RPBE//r²SCAN+rVV10 gives the reaction C3H8(g) → CH(CH3)2* + H* (dissociative adsorption; CH(CH3)2 goes to the Ga atom and H to the N atom) at two bonded surface atoms (bare Ga and bare N) on clean GaN(10-10) surface (surface supercell of 1.32 nm²) (remark: r2SCAN+rVV10 missed its lab check on barriers) a forward reaction barrier from the adsorbed state of 1.19 eV, an apparent activation energy (TS relative to the separated reactants) of 1.47 eV, a reverse activation energy of 2.32 eV and an effective energy barrier (largest climb from any state to any later state on the path) of 1.47 eV.